DFT results

Q: What does DFT (PBEsol) give for zinc sulfide (R3m) (in the ZnSe lattice)?
A: The average nearest-neighbor distance is 2.438 Å and the mean distance d_avg of the 4 nearest atoms from the S site is 2.439 Å.

Task: estimate the r2SCAN meta-GGA result for A-type yttrium oxide (uniaxially strained by +2.25% along [1-100], zero transverse strain).
Answer: average nearest-neighbor distance 2.288 Å, minimum first-shell distance around Y 2.217 Å and d_max from Y to its first coordination shell 2.623 Å

Task: estimate the r2SCAN meta-GGA result for CuPO2 (I-42d) (in the CuBO2 lattice).
Answer: average nearest-neighbor distance 1.727 Å and mean distance d_avg of the 4 nearest atoms from the P site 1.699 Å

Q: What does HSE06 hybrid DFT give for MnAlSn (Pnma) (+1.6% biaxial strain in the (001) plane, other dimensions held)?
A: The average nearest-neighbor distance is 2.621 Å, the minimum first-shell distance around Mn is 2.600 Å and the d_max from Mn to its first coordination shell is 3.311 Å.

Q: What does r2SCAN meta-GGA give for TiPdCu (I4mm) (in the HfPdCu lattice)?
A: The average nearest-neighbor distance is 2.737 Å and the mean distance d_avg of the 10 nearest atoms from the Ti site is 2.765 Å.

Task: estimate the r2SCAN meta-GGA result for ordered MnS0.75Se0.25 (Cm) (in the Cd4S3Se lattice).
Answer: average nearest-neighbor distance 2.550 Å and mean distance d_avg of the 4 nearest atoms from the Mn site 2.573 Å

Q: What does r2SCAN meta-GGA give for SrGe4O9 (C2) (in the CaGe4O9 lattice)?
A: The average nearest-neighbor distance is 1.805 Å and the mean distance d_avg of the 7 nearest atoms from the Sr site is 2.541 Å.

Q: What does HSE06 hybrid DFT give for ordered In0.6Ga0.4P0.8As0.2 (Imm2) (-1.5% biaxial strain parallel to (001), zero out-of-plane strain)?
A: The average nearest-neighbor distance is 2.441 Å, the minimum first-shell distance around In is 2.512 Å and the d_max from In to its first coordination shell is 2.580 Å.